Computed values

| Formula | Space group | Theory | E$_{f}$ [eV per atom] |
|---|---|---|---|
| Al$_{8}$Zn$_{8}$Pd$_{7}$V$_{6}$ | Fm-3m, No. 225 | GGA-PBE | -0.31 |
| NaIF2 | R-3m | PET-MAD-S 1.6 (machine-learned potential) | -1.82 |